Computed values

compound & space group & functional & heat of formation [eV per atom] \\
\hline
ScNiRh₂ intermetallic & P4/mmm, No. 123 & r2SCAN & -0.55 \\
Ag₄AuAl intermetallic & Cmmm, No. 65 & r2SCAN & -0.09 \\
C₁₀H₁₀BrO₅P & P1̄, No. 2 & r2SCAN+rVV10 & -0.52 \\
thallium aluminum chloride (Tl₃AlCl₆) & Cmc2₁, No. 36 & r2SCAN+rVV10 & -1.46 \\
Ca₃Cu₆(PO₄)₈ & P1, No. 1 & r2SCAN & -1.93 \\
rubidium lithium protactinium selenide (Rb₂Li₂PaSe₄) & C2/m, No. 12 & r2SCAN+rVV10 & -1.59 \\
Y₂IrSn intermetallic & P4/mmm, No. 123 & r2SCAN & -0.80 \\
barium neodymium iron oxide (BaNdFe₂O₅) & P4/mmm, No. 123 & r2SCAN+U & -2.56 \\
CaLaPdZn & F-43m & r2SCAN & -0.51 \\
CrI₂Br & C2/m, No. 12 & r2SCAN+U+rVV10 & -0.70 \\
CuIrS2 & P21/m & r2SCAN & -0.38 \\
Ag15In4Ga & P4/mmm & r2SCAN & -0.03 \\
Ca4YbO(BO3)3 & Cm & r2SCAN & -3.17 \\
Ti₈Co₃Ag intermetallic & P4/mmm, No. 123 & r2SCAN & -0.21 \\
potassium lithium cerium bromide (KLi₂CeBr₆) & R3, No. 146 & r2SCAN+U & -1.97 \\
calcium cobalt zinc carbide (Ca₂CoZnC) & P4/mmm, No. 123 & r2SCAN & -0.07 \\
cobalt nickel arsenide (CoNiAs₂) & P3̄m1, No. 164 & r2SCAN & -0.22 \\
lanthanum magnesium iridium germanide (LaMgIr₂Ge₂) & P3̄m1, No. 164 & r2SCAN & -0.70 \\
Ba₄IrGa₃ intermetallic & Pmm2, No. 25 & r2SCAN & -0.43 \\
potassium tin iodide (K₂Sn₃I₈) & C2/m, No. 12 & r2SCAN+rVV10 & -0.86 \\
rubidium thorium fluoride (Rb₂ThF₇) & C2/c, No. 15 & r2SCAN & -3.47 \\
La3ScGe2 & Immm & r2SCAN & -0.72 \\
Co₂Ni intermetallic & I4/mmm, No. 139 & r2SCAN & 0.01 \\
lithium bismuth zinc oxide (LiBiZnO₄) & Imma, No. 74 & r2SCAN & -1.39 \\
NaAuBr₄·2H₂O & Pnma, No. 62 & r2SCAN+rVV10 & -0.91 \\
barium indium aluminum telluride (Ba₂InAlTe₅) & Cmc2₁, No. 36 & r2SCAN+rVV10 & -1.22 \\
ErLu2N3 & P-3m1 & r2SCAN & -2.07 \\
cerium bromide (CeBr₄) & C2/m, No. 12 & r2SCAN+rVV10 & -1.73 \\
yttrium copper aluminum germanide (Y₂Cu₃AlGe₄) & P4̄m2, No. 115 & r2SCAN & -0.49 \\
Ba2MgZnAs4 & I-4m2 & r2SCAN+rVV10 & -0.93 \\
SrNi₂(PO₄)₂ & R3̄, No. 148 & r2SCAN+U & -2.42 \\
C₂₆H₃₈N₂ & P1̄, No. 2 & r2SCAN+rVV10 & -0.10 \\